- AgAuNa2SeTe (Pmm2): HSE (remark: doubtful: it includes the strain energy of another functional's geometry) energy of mixing from Na2Ag2TeSe and Na2Au2TeSe in the P4mm structure -7.658 meV/atom
- Na4Ag3AuTe2Se2 (Fmm2): GGA-PBEsol (remark: doubtful: the cell and its end members may not have kept one structure) energy of mixing from Na2Ag2TeSe and Na2Au2TeSe in the P4mm structure -3.130 meV/atom